Computed values

Au₂BrI (P4₂cm) | HSE06+D3(BJ) (remark: doubtful: it relaxed to a cell whose proportions differ from the given one's by over 8%) | mean electron mass: 0.46 electron masses
Mg₂TiGeO₆ (R3) | AM05 | mean electron mass: 1.22 electron masses
InAl₂As₃ (Imm2) | GLLB-SC | mean electron mass: 0.10 electron masses
barium metaniobate (BaNb₂O₆) (Pbam) | r²SCAN | mean electron mass: 1.01 electron masses
RbCsHgTe (F4̄3m) | PBEsol | mean electron mass: 0.31 electron masses
SrHOBr (P6₃mc) | LDA | mean electron mass: 0.34 electron masses
Lu₂ScInGaN₅ (Imm2) | PBEsol | mean electron mass: 0.65 electron masses
Y₄Te₃Se₄ (C2/m) | r²SCAN+D3(BJ)-ATM | mean electron mass: 0.55 electron masses
GdLiO₂ (R3̄m) | HSE12s | mean electron mass: 0.50 electron masses
sodium tin bromide (NaSnBr₃) (Cmc2₁) | r²SCAN+rVV10 | mean electron mass: 0.58 electron masses
Sr2SI2 (P-3m1) | r²SCAN+D4 | mean electron mass: 0.60 electron masses
Mg₂SeI₂ (P3̄m1) | r²SCAN+D3(BJ) | mean electron mass: 0.38 electron masses
MgLu₂GeO₆ (R3) | r²SCAN | mean electron mass: 0.43 electron masses
Hg₂SiGeP₄ (I4̄) | LDA | mean electron mass: 0.07 electron masses
Ba3SrSi2S8 (C2) | HISS | mean electron mass: 0.88 electron masses
In2SSe2 (I41md) | r²SCAN+D4 | mean electron mass: 0.24 electron masses
CaHgBr₂ (R3̄m) | r²SCAN (remark: doubtful) | mean electron mass: 0.70 electron masses
GaSeS (Pmna) | revTPSS | mean electron mass: 0.53 electron masses
MgZn₃SeTe₃ (R3m) | r²SCAN | mean electron mass: 0.13 electron masses
In₂AlGa₃P₆ (P1) | r²SCAN+D3(BJ)-ATM (remark: doubtful) | mean electron mass: 0.14 electron masses
Sb2S2Se (R-3m) | LDA | mean electron mass: 0.18 electron masses
TlIn3H4Te4 (P1) | PBEsol | mean electron mass: 0.36 electron masses
In₃GaS₄ (Cmcm) | HISS | mean electron mass: 0.41 electron masses
Mg2Pb4TeSSe4 (C2/m) | r²SCAN+rVV10 | mean electron mass: 0.22 electron masses
Rb₂SrCd₂S₄ (C2/m) | r²SCAN+D3(BJ) | mean electron mass: 0.30 electron masses
Cs₂HfCl₂I₄ (C2/m) | HSE06 (remark: doubtful) | mean electron mass: 1.52 electron masses
Sn₂Ge₃SeTe₄ (R3m) | TM | mean electron mass: 0.38 electron masses
Zr2SnS2Se4 (P3m1) | HSE06+D3(BJ) | mean electron mass: 0.42 electron masses
Tl2ZrCl4I2 (C2/m) | WC | mean electron mass: 1.66 electron masses
CsAlC₂S₆ (R3̄) | mTASK (remark: doubtful) | mean electron mass: 0.88 electron masses
Cu₂ZnIn₂Se₂S₃ (Cm) | HSE06 | mean electron mass: 0.14 electron masses
Na₂Al₂SeS₃ (P1) | MS2 | mean electron mass: 0.30 electron masses